pristine molybdenum (110) substrate, surface Mo atom (bonded to 10 Mo, and to 4 C of the adsorbate; 0.2 Å above the adsorbate-free surface's top heavy atom) beside intact adsorbed CpH, adsorption density 0.89 nm⁻² by r²SCAN+rVV10 -> smallest bonded Mo–Mo distance 2.75 Å, d_max(Mo–Mo) 3.22 Å, min. Mo-C bond length (C in adsorbate) 2.24 Å, longest surface–adsorbate Mo–C bond 2.35 Å